HSE06 gives a F–H defect pair (F_i–H_i) in monoclinic hafnia [P21/c] (charge -1, spin 1/2, about C1 symmetry, nucleus: Hf with 7 O at 2.05 to 2.22 Å, 3.39 Å from the atom with the most spin) (remark: hardly checked against measurements for such a metal; this charge is never the stable one; the orbital term is left out, and may be large; the isotropic part lacks core polarization) a smallest-magnitude principal value of the ¹⁷⁷Hf hyperfine tensor of 17.2 MHz, a ¹⁷⁷Hf HFC principal value A_ii (second largest in magnitude) of 19.5 MHz and a ¹⁷⁷Hf A-tensor eigenvalue of largest magnitude of 19.7 MHz.